Ag₂Au₈Al (space group C2/m)
functional: DFT (r2SCAN)
DOS at E_F with SOC: 0.28 per eV per atom